{"formula": "CrI → Cr + I (gas phase)", "xc": "CCSD(T)//ωB97X-D3(BJ)", "remark": "not checked against measurements; includes a large, rough spin-orbit shift", "BDE at 0 K [eV]": 2.65}
{"formula": "gas-phase dissociation SiF3(NHMe) → SiF2(NHMe) + F", "xc": "r2SCAN-D4//ωB97X-D3(BJ)", "remark": "not checked against measurements", "BDE at 0 K [eV]": 6.82}
{"formula": "dissociation of gaseous Sc(SiH3)Cl2 into ScCl2 and SiH3", "xc": "B2GP-PLYP-D3(BJ)//ωB97X-D3(BJ)", "remark": "not checked against measurements", "BDE at 0 K [eV]": 2.52}
{"formula": "the gas-phase dissociation IrHCl → IrH + Cl", "xc": "PBE0-D3(BJ)//ωB97X-D3(BJ)", "remark": "not checked against measurements", "BDE at 0 K [eV]": 3.38}
{"formula": "dissociation of gaseous Co(CO)3 into Co(CO)2 and CO", "xc": "CCSD(T)//ωB97X-D3(BJ)", "remark": "not checked against measurements; some of this molecule's thresholds have a large triples correction; spin-contaminated", "BDE at 0 K [eV]": 1.23}
{"formula": "unimolecular decomposition of HfOF2(g) to HfF2(g) and O(g)", "xc": "CCSD(T)//ωB97X-D3(BJ)", "remark": "not checked against measurements; the spin-orbit correction may lower a closed shell slightly too much", "BDE at 0 K [eV]": 6.74}
{"formula": "InBr → In + Br (gas phase)", "xc": "PBE0-D3(BJ)//ωB97X-D3(BJ)", "remark": "not checked against measurements", "BDE at 0 K [eV]": 3.86}
{"formula": "unimolecular decomposition of RuCl(CO)4(g) to Ru(CO)4(g) and Cl(g)", "xc": "r2SCAN-D4//ωB97X-D3(BJ)", "remark": "not checked against measurements", "BDE at 0 K [eV]": 2.89}
{"formula": "unimolecular decomposition of SeOF4(g) to SeOF3(g) and F(g)", "xc": "B2GP-PLYP-D3(BJ)//ωB97X-D3(BJ)", "remark": "not checked against measurements", "BDE at 0 K [eV]": 3.00}
{"formula": "gas-phase dissociation B(NMe3) → B + NMe3", "xc": "ωB97M-V//ωB97X-D3(BJ)", "remark": "not checked against measurements", "BDE at 0 K [eV]": 0.90}
{"formula": "gas-phase dissociation ZnEt2(thf) → ZnEt2 + THF", "case": "thf: tetrahydrofuran", "xc": "PBE0-D3(BJ)//ωB97X-D3(BJ)", "remark": "not checked against measurements", "BDE at 0 K [eV]": 0.30}
{"formula": "the gas-phase dissociation AsCl2(NHtBu) → AsCl2 + NHtBu", "xc": "ωB97M-V//ωB97X-D3(BJ)", "remark": "not checked against measurements", "BDE at 0 K [eV]": 2.82}